Computed values

RbAlPH [P63mc, no. 186], (0001) biaxial strain, ε = -1.5% by hybrid DFT (HSE06) => lattice constant a 3.910 Å, lattice constant c 12.90 Å, density 2.809 g/cm³, mean distance to the nearest neighbour 2.099 Å, shortest distance from Al to its first shell of neighbours 1.662 Å, longest distance from Al to its first shell of neighbours 1.662 Å
MgZrRhAl intermetallic [F-43m, no. 216] by DFT (r2SCAN) => lattice constant a 6.428 Å, density 6.137 g/cm³, mean distance to the nearest neighbour 2.783 Å
HfZr2TiN2 (hafnium zirconium titanium nitride) [Pm, no. 6] by DFT (r2SCAN) => lattice constant a 5.275 Å, lattice constant b 3.224 Å, lattice constant c 5.286 Å, density 8.074 g/cm³, mean distance to the nearest neighbour 2.175 Å, β of the conventional cell 92.01 °
Cd3ZnTe4 (cadmium zinc telluride) [Amm2, no. 38], +3% strain applied along the [100] axis by hybrid DFT (HSE06) => lattice constant a 4.697 Å, lattice constant b 9.135 Å, lattice constant c 12.70 Å, density 5.565 g/cm³, mean distance to the nearest neighbour 2.763 Å, shortest distance from Te to its first shell of neighbours 2.689 Å
Fe5Ni intermetallic [P4/mmm, no. 123], +3% strain applied along the [001] axis by DFT (r2SCAN) (remark: not the ground state) => lattice constant a 2.452 Å, lattice constant c 11.87 Å, density 7.864 g/cm³, mean distance to the nearest neighbour 2.452 Å, shortest distance from Ni to its first shell of neighbours 2.452 Å, longest distance from Ni to its first shell of neighbours 2.528 Å
Y2O2Te (yttrium oxytelluride) [I4/mmm, no. 139], under 10 GPa pressure by DFT (PBEsol) => lattice constant a 3.792 Å, lattice constant c 11.76 Å, density 6.628 g/cm³, mean distance to the nearest neighbour 2.399 Å, shortest distance from O to its first shell of neighbours 2.183 Å, longest distance from O to its first shell of neighbours 2.183 Å
Sc2O2Se [P-3m1, no. 164], -1% strain applied along the [0001] axis by DFT (r2SCAN) => lattice constant a 3.599 Å, lattice constant c 6.398 Å, density 4.647 g/cm³, mean distance to the nearest neighbour 2.256 Å, shortest distance from O to its first shell of neighbours 2.118 Å, longest distance from O to its first shell of neighbours 2.138 Å
Ti2Pt2GeSi [R3m, no. 160], -0.75% strain applied along the [0001] axis by DFT (r2SCAN) => lattice constant a 4.186 Å, lattice constant c 20.33 Å, density 9.471 g/cm³, mean distance to the nearest neighbour 2.530 Å, shortest distance from Si to its first shell of neighbours 2.509 Å, longest distance from Si to its first shell of neighbours 2.546 Å